Calculated properties

Within HSE06, K2NpRbS4 (space group P2/m) is found to have a calculated minimum direct band gap of 1.75 eV.

CaCl2IRb (space group P4/mmm) was studied in HSE06, where its calculated electronic band gap equals 5.59 eV.

Hf4Ti3Zr (space group Pmm2) was studied in r2SCAN, where its calculated electronic band gap equals 0.00 eV.

CaCoO4Sr (space group P-1) was studied in r2SCAN+U, where its average Bader charge of Sr equals 1.64 e, its average Bader charge of Ca equals 1.58 e, its average Bader charge of Co equals 1.65 e and its average Bader charge of O equals -1.22 e.